Crystal, Functional, Remark, "Log10 of the rate constant in cm³ molecule⁻¹ s⁻¹ (100 °C, high-pressure limit)", "Log10 of the rate constant in cm³ molecule⁻¹ s⁻¹ (200 °C, high-pressure limit)", "Log10 of the rate constant in cm³ molecule⁻¹ s⁻¹ (300 °C, high-pressure limit)", "Log10 of the rate constant in cm³ molecule⁻¹ s⁻¹ (400 °C, high-pressure limit)"
gas-phase protolytic ligand exchange between ReCl5 and HN(CH3)2 forming Re(N(CH3)2)Cl4 and HCl, transition-state theory with Eckart tunneling on PBE0-D3(BJ)//ωB97X-D3(BJ), the same calculation in ωB97M-V missed its lab check on rates; strong spin-orbit coupling is left out, -15.6, -15.4, -15.2, -15.0
gas-phase ligand-exchange reaction RuOF4 + SiCl4 → RuOClF3 + SiCl3F, transition-state theory with Eckart tunneling on r²SCAN-D4//ωB97X-D3(BJ), not checked against measurements, -22.0, -20.5, -19.5, -18.7
gas-phase formation of SiH2ClSCH3 and HCl from SiH2Cl2 and CH3SH by protonolysis, transition-state theory with Eckart tunneling on r²SCAN-D4//ωB97X-D3(BJ), "the same calculation in ωB97M-V missed its lab check on rates; part of the path wasn't followed, so the barrier may be higher", -25.5, -23.1, -21.5, -20.4
gas-phase formation of SnF4 and CH4 from Sn(CH3)F3 and HF by protonolysis, transition-state theory with Eckart tunneling on r²SCAN-D4//ωB97X-D3(BJ), the same calculation in ωB97M-V missed its lab check on rates, -26.7, -23.9, -22.1, -20.7
the gas-phase protolysis MoOCl3 + HN(CH3)2 → MoO(N(CH3)2)Cl2 + HCl, transition-state theory with Eckart tunneling on PW6B95-D3(BJ)//ωB97X-D3(BJ), the same calculation in ωB97M-V missed its lab check on rates; the pair may be trapped as a complex, -18.1, -17.5, -17.0, -16.7
the gas-phase protolysis SiBr4 + (CH3)3CNH2 → SiBr3NHC(CH3)3 + HBr, transition-state theory with Eckart tunneling on r²SCAN-D4//ωB97X-D3(BJ), the same calculation in ωB97M-V missed its lab check on rates, -20.8, -19.7, -19.0, -18.5
the gas-phase protolysis Mo(NH2)Cl4 + NH3 → Mo(NH2)2Cl3 + HCl, transition-state theory with Eckart tunneling on CCSD(T)//ωB97X-D3(BJ), "the same calculation in ωB97M-V missed its lab check on rates; its basis overbinds saddles with such heavy atoms, so the barrier is probably too low", -18.1, -17.2, -16.5, -16.1
gas-phase ligand-exchange reaction SnCl2 + SiH(CH3)3 → SnHCl + SiCl(CH3)3, transition-state theory with Eckart tunneling on PW6B95-D3(BJ)//ωB97X-D3(BJ), not checked against measurements, -23.3, -21.6, -20.4, -19.5
gas-phase protolysis Mo(CH2CHCH2)Cp(CO)2 + HBr → MoCpBr(CO)2 + CH3CHCH2, transition-state theory with Eckart tunneling on r²SCAN-D4//ωB97X-D3(BJ), the same calculation in ωB97M-V missed its lab check on rates, -20.4, -19.0, -18.0, -17.3
gas-phase formation of WOClI3 and HCl from WOCl2I2 and HI by protonolysis, transition-state theory with Eckart tunneling on PW6B95-D3(BJ)//ωB97X-D3(BJ), the same calculation in ωB97M-V missed its lab check on rates, -19.4, -18.2, -17.3, -16.7
gas-phase protolysis Pt(CH3)CpF2 + HF → PtCpF3 + CH4, transition-state theory with Eckart tunneling on PBE0-D3(BJ)//ωB97X-D3(BJ), the same calculation in ωB97M-V missed its lab check on rates, -43.0, -36.6, -32.4, -29.4
gas-phase formation of Ta(NH2)3F2 and HF from Ta(NH2)2F3 and NH3 by protonolysis, transition-state theory with Eckart tunneling on PBE0-D3(BJ)//ωB97X-D3(BJ), the same calculation in ωB97M-V missed its lab check on rates, -22.2, -19.9, -18.8, -17.9